Simulation summary

We ran r2SCAN+rVV10 on F-43m CdTe(111)B on Pnma Sr2Ge(010) and found that its interfacial work of separation is 1.28 J m⁻², its shortest film–substrate distance is 2.70 Å and its interface dipole barrier is 2.42 eV.
When LuNbO4(010) grown on hexagonal CdSe(11-20) is calculated with r2SCAN+rVV10, the interfacial work of separation is 0.52 J m⁻², the shortest film–substrate distance is 2.38 Å and the interface dipole barrier is -0.02 eV.
When AlInP2(100) [zincblende (110)] grown on CdGeAs2(100) is calculated with r2SCAN+rVV10, the interfacial work of separation is 0.90 J m⁻², the shortest film–substrate distance is 2.33 Å and the interface dipole barrier is 0.77 eV.
When TiP2S6(110) grown on ScAlCO(01-12) is calculated with r2SCAN+rVV10, the interfacial work of separation is 0.61 J m⁻², the shortest film–substrate distance is 2.32 Å and the interface dipole barrier is 1.88 eV.
We ran r2SCAN+rVV10 on Ta2Ni(101) grown on Ag3Sn(100) and found that its interfacial work of separation is 3.05 J m⁻², its shortest film–substrate distance is 2.60 Å and its work function difference (Ta2Ni minus Ag3Sn) is -0.15 eV.
We ran r2SCAN+rVV10 on hexagonal Co(0001) grown on ErMg(110) and found that its interfacial work of separation is 3.32 J m⁻², its shortest film–substrate distance is 2.51 Å and its work function difference (Co minus ErMg) is 1.24 eV.
When Fm-3m VN(100) on Fm-3m Mg2Ge(110) is calculated with r2SCAN+rVV10 (remark: this method failed a lab check: work of separation), the interfacial work of separation is 1.08 J m⁻².
We ran r2SCAN+rVV10 on PdTe2(0001) grown on TiP2S6(110) (remark: this method failed a lab check: work of separation) and found that its interfacial work of separation is 0.24 J m⁻².
When YNi2(100) grown on Sr3SiO5(100) is calculated with r2SCAN+rVV10 (remark: this method failed a lab check: work of separation), the interfacial work of separation is 1.68 J m⁻².
When I-42d ZnCN2(110) on R-3m AgScO2(0001) is calculated with r2SCAN+rVV10, the interfacial work of separation is 0.71 J m⁻², the shortest film–substrate distance is 2.16 Å and the interface dipole barrier is 0.07 eV.
When trigonal La2O3(0001) grown on PtS(101) is calculated with r2SCAN+rVV10, the interfacial work of separation is 1.47 J m⁻², the shortest film–substrate distance is 2.01 Å and the interface dipole barrier is -1.63 eV.
We ran r2SCAN+rVV10 on Bi(0001) grown on RbHoS2(10-14) (remark: this method failed a lab check: work of separation) and found that its interfacial work of separation is 0.31 J m⁻².